First-principles data

| Formula | System | Functional | Remark | Shortest bond from adsorbate Cu to surface Al [Å] | Shortest bond from adsorbate Cu to surface Cu [Å] | Shortest bond from adsorbate N to surface Al [Å] | Longest C-C bond length within the adsorbate [Å] | Cu-N bond length within the adsorbate [Å] | Longest C-N bond length within the adsorbate [Å] |
|---|---|---|---|---|---|---|---|---|---|
| Cu(iPr-amd) adsorbed on Al-terminated θ-CuAl2(001) precovered with 16.4 H per nm² | 1.83 nm² cell, iPr-amd: N,N'-diisopropylacetamidinate | rev-vdW-DF2 | the surface itself rearranges; the layer rearranges into a higher form than its reference, and a lower one may exist; may include a further rebuilding of the surface | 2.53 | 2.55 | 1.86 | 1.53 | 1.99 | 1.50 |